Simulation summary

- AlTlF$_{4}$ (I4/mcm), substitutional S impurity at the F site (1-fold site), 1/16 substitution: PBEsol highest spin magnetic moment among all atomic sites 0.317 μ_B
- Sn$_{2}$SiGe$_{3}$ (P3m1), neutral Si vacancy (next to 4 Sn), cell size N$_{atoms}$ = 36: AM05 calculated E$_{LUMO}$ − E$_{HOMO}$ 0.000 eV